{"compound": "Th3NiSi2", "space_group": "#62", "method": "r²SCAN", "remark": "the magnetic order is undecided", "maximum local magnetic moment [Bohr magnetons]": 0.08, "magnetisation μ0M [T]": 0.03, "magnitude of the spin polarization at the Fermi level [%]": 5}
{"compound": "Sr10MnRu4O20", "space_group": "#87", "method": "r²SCAN", "remark": "the magnetic order is undecided", "maximum local magnetic moment [Bohr magnetons]": 3.13, "magnetisation μ0M [T]": 0.32, "min(E_non-FM) − EFM [meV per magnetic atom]": 2}
{"compound": "Y2Co2Al", "space_group": "#71", "method": "r²SCAN", "remark": "the magnetic order is undecided", "maximum local magnetic moment [Bohr magnetons]": 1.49, "magnetisation μ0M [T]": 0.28, "magnitude of the spin polarization at the Fermi level [%]": 19, "min(E_non-FM) − EFM [meV per magnetic atom]": 3}
{"compound": "Ca3Mo2O7", "space_group": "Cc", "method": "r2SCAN+U", "maximum local magnetic moment [Bohr magnetons]": 1.05, "magnetisation μ0M [T]": 0.00, "min(E_non-FM) − EFM [meV per magnetic atom]": -39}
{"compound": "BaY2NiO5", "space_group": "#71", "method": "r2SCAN+U", "maximum local magnetic moment [Bohr magnetons]": 1.61, "magnetisation μ0M [T]": 0.00, "min(E_non-FM) − EFM [meV per magnetic atom]": -57}
{"compound": "VO2", "space_group": "C2", "method": "HSE06", "remark": "the magnetic order is undecided", "maximum local magnetic moment [Bohr magnetons]": 0.76, "magnetisation μ0M [T]": 0.34, "min(E_non-FM) − EFM [meV per magnetic atom]": 1}
{"compound": "RaMn2As2", "space_group": "I4/mmm", "method": "r²SCAN", "maximum local magnetic moment [Bohr magnetons]": 3.97, "magnetisation μ0M [T]": 0.00, "min(E_non-FM) − EFM [meV per magnetic atom]": -432}
{"compound": "Mg2FePtO6", "space_group": "#146", "method": "HSE06", "maximum local magnetic moment [Bohr magnetons]": 3.39, "magnetisation μ0M [T]": 0.00, "min(E_non-FM) − EFM [meV per magnetic atom]": -1}
{"compound": "tau-MnAl", "space_group": "#123", "method": "r²SCAN", "maximum local magnetic moment [Bohr magnetons]": 3.17, "magnetisation μ0M [T]": 0.00, "magnitude of the spin polarization at the Fermi level [%]": 0.00, "min(E_non-FM) − EFM [meV per magnetic atom]": -47, "experiment": "MnAl (L1_0, P4/mmm): saturation magnetisation 0.704 T; MnAl (τ, P4/mmm): ordered moment 1.94 μB (for Mn)"}
{"compound": "La4Ir6O19", "space_group": "#197", "method": "r²SCAN", "maximum local magnetic moment [Bohr magnetons]": 0.63, "magnetisation μ0M [T]": 0.06, "min(E_non-FM) − EFM [meV per magnetic atom]": -8}
{"compound": "MgNiSnO4", "space_group": "#91", "method": "r²SCAN", "maximum local magnetic moment [Bohr magnetons]": 1.64, "magnetisation μ0M [T]": 0.00, "min(E_non-FM) − EFM [meV per magnetic atom]": -3}
{"compound": "CaNbF6", "space_group": "R-3m", "method": "r²SCAN", "remark": "the magnetic order is undecided", "maximum local magnetic moment [Bohr magnetons]": 0.49, "magnetisation μ0M [T]": 0.08, "min(E_non-FM) − EFM [meV per magnetic atom]": -1}